First-principles data

According to LDA, Li3PSe3S (space group Cm) has an average high-frequency dielectric constant of 5.381 and a directionally averaged long-wavelength refractive index of 2.320.